formula  space group  method  formation enthalpy [eV atom⁻¹]
WNbSi2C4  P3m1, no. 156  DFT-PBEsol  0.13